With DFT-r2SCAN, we obtain for Ba2IrAgZn6 in Fm-3m an electronic density of states N(EF) with SO coupling of 0.34 per eV per atom. With DFT-r2SCAN, we obtain for Ni3MnHf2 in P63/mmc a formation energy per atom of -0.40 eV per atom. With DFT-r2SCAN, we obtain for Ni31Si12 in P321 a single-crystal elastic constant C11 of 340 GPa, a single-crystal elastic constant C12 of 182 GPa, a single-crystal elastic constant C13 of 158 GPa, a single-crystal elastic constant C33 of 333 GPa, a single-crystal elastic constant C44 of 65.8 GPa and a single-crystal elastic constant C14 of -2.0 GPa. With DFT-r2SCAN, we obtain for InAu7Ge2 in I4/mmm an intraband plasma frequency of 6.88 eV, a Fermi velocity vF (rms) of 9.97 ×10⁵ m/s, a ρ·λ of 10.7 ×10⁻¹⁶ Ω m², a plasma frequency along the direction where it is lowest of 6.51 eV, a largest intraband plasma frequency of 7.06 eV and a figure of merit ρλ along the optimal transport axis of 10.4 ×10⁻¹⁶ Ω m².